First-principles data

Compound	Space group	System	Method	Remark	Surface energy [J/m²]
Fe3 Ga2(01-12) surface	R-3m, no. 166	-	DFT-r2SCAN	perhaps lowered by a distortion	1.6
NaCuSn2F10·2H2O(110) surface	P1, no. 1	-	DFT-r2SCAN	perhaps lowered by a distortion	0.2
Ge2 Hg3 Na2(12-32) surface	R-3m, no. 166	-	DFT-r2SCAN	perhaps lowered by a distortion	0.2
Cr6 Ge6 Hf1 Ti5(010) surface	P2_1/m, no. 11	-	DFT-r2SCAN	-	1.9
V9Os3Ir2B22	P-6m2	(0001) surface	DFT-r2SCAN	-	3.3
Ca2 Cu1 O6 Ta1(11-2) surface	P2_1/c, no. 14	-	DFT-r2SCAN	-	1.3
F4 Na1 Nd1(10-10) surface	P3, no. 143	-	DFT-r2SCAN	-	0.8
NaCl-type VH(100) surface	-	-	DFT-r2SCAN	-	2.0
Fe12 Ga5 Ge1 V6(110) surface	Cmmm, no. 65	-	DFT-r2SCAN	-	2.2
O6 Tl2 W1(10-10) surface	P321, no. 150	-	DFT-r2SCAN	-	0.8
Co3 Si5(321) surface	I4/m, no. 87	-	DFT-r2SCAN	-	1.9
Al1 Mn9 Nb3 Sc2(051) surface	Imma, no. 74	-	DFT-PBEsol	-	2.9